Calculated properties

| Crystal | System | Method | Remark | Result |
|---|---|---|---|---|
| H at an interstitial site in low-density amorphous InGaZnO$_{4}$, ρ = 4.75 g cm⁻³ | sample #3, 168 atoms | HSE06 (relaxed in HSE06) + transition-state theory with r2SCAN prefactors | a learned potential made the glass; the activation energy is too high, to judge by measurements | log10 of the defect's diffusivity in cm²/s (at 100 °C, Fermi level at the conduction band minimum, with trapping at charge -1) -22.4; log10 of the defect's diffusivity in cm²/s (at 200 °C, Fermi level at the conduction band minimum, with trapping at charge -1) -18.0; log10 of the defect's diffusivity in cm²/s (at 300 °C, Fermi level at the conduction band minimum, with trapping at charge -1) -15.2; log10 of the defect's diffusivity in cm²/s (at 400 °C, Fermi level at the conduction band minimum, with trapping at charge -1) -13.2 |
| H interstitial in amorphous Sn-Zn-O (Sn:Zn = 1:2) | sample #5, 154 atoms | HSE06 (relaxed in HSE06) + transition-state theory with r2SCAN prefactors | a learned potential made the glass; the activation energy is too high, to judge by measurements on In-Ga-Zn oxides | log10 of the defect's diffusivity in cm²/s (charge +1, at 100 °C) -15.5; log10 of the defect's diffusivity in cm²/s (charge +1, at 200 °C) -12.5; log10 of the defect's diffusivity in cm²/s (charge +1, at 300 °C) -10.6; log10 of the defect's diffusivity in cm²/s (charge +1, at 400 °C) -9.2 |